Calculated properties

HSE06 predicts that H$_\text{i}$ migration in zinc telluride (path: the lowest for long-range travel, charge +1) (remark: a rival form or path lies close; not checked against measurements) has a pressure derivative of the migration barrier, dE_m/dP of -8.2 Å^3, a strain derivative of the migration barrier for biaxial strain in the (001) plane (tensile positive), minimum over orientations of 8 meV/%, a rate of change of the diffusion barrier with equibiaxial tensile strain in the (001) plane, highest value over orientations of 51 meV/%, a minimum strain derivative of the migration barrier over orientations, uniaxial stress along [110] (tensile strain positive) of 4 meV/% and a (∂E$_{m}$/∂ε)_max over orientations, uniaxial stress along [110], tension positive of 47 meV/%.
GGA-PBEsol predicts that Hf$_\text{i}$ migration in 4H-silicon carbide (path: the lowest for long-range travel within one plane, charge +4) (remark: a rival form or path lies close; not checked against measurements) has a pressure derivative of the migration barrier, dE_m/dP of 1.3 Å^3, a slope of migration energy vs. tensile biaxial strain in the (001) plane of 338 meV/%, a minimum strain derivative of the migration barrier over orientations, uniaxial stress along [100] (tensile strain positive) of 97 meV/% and a (∂E$_{m}$/∂ε)_max over orientations, uniaxial stress along [100], tension positive of 186 meV/%.